the VP4/β-Ga2O3(010) metal-semiconductor junction was studied in r²SCAN with HSE06 band edges (remark: this method failed its lab check), where its barrier height Φ_Bn equals 0.38 eV and its barrier height Φ_Bp equals 3.81 eV.
a film of V(110) on ZnGeO3(0001) was studied in r²SCAN+rVV10 with HSE06 band edges (remark: this method failed a lab check: a barrier's change between two metals on one substrate), where its barrier height Φ_Bn equals 0.08 eV and its barrier height Φ_Bp equals 4.38 eV.
Within r²SCAN+rVV10 with HSE06 band edges, a film of Pd7Se4(100) on Ta3N5(110) (remark: this method failed a lab check: a barrier's change between two metals on one substrate) is found to have a barrier height Φ_Bn of 0.58 eV and a barrier height Φ_Bp of 1.66 eV.
Within r²SCAN with HSE06 band edges, the PtSi/Si(111) metal-semiconductor junction, with segregated Zn (remark: this method failed its lab check) is found to have a barrier height Φ_Bn of 0.68 eV and a barrier height Φ_Bp of 0.44 eV.